Simulation summary

tetragonal ordered MgSe₀.₈Te₀.₂(100) surface [I-4m2, No. 119], thickness t = 6.4 Å / MS0 / VBM depth below vacuum 5.61 eV